## CaCrCuAs2 (space group #119)
DFT-r2SCAN results
remark: metallic, and in good metals electrons carry most of the heat
K/G: 4.35
vl: 3.94 km s⁻¹
transverse elastic wave velocity vt: 1.65 km s⁻¹
Debye sound velocity vD: 1.87 km s⁻¹
Debye characteristic temperature: 208 K
amorphous limit of the lattice thermal conductivity: 0.56 W m-1 K-1

## Y6PtIn2 (space group #189)
DFT-r2SCAN results
remark: metallic, and in good metals electrons carry most of the heat
K/G: 2.16
vl: 3.93 km s⁻¹
transverse elastic wave velocity vt: 2.10 km s⁻¹
Debye sound velocity vD: 2.35 km s⁻¹
Debye characteristic temperature: 230 K
amorphous limit of the lattice thermal conductivity: 0.49 W m-1 K-1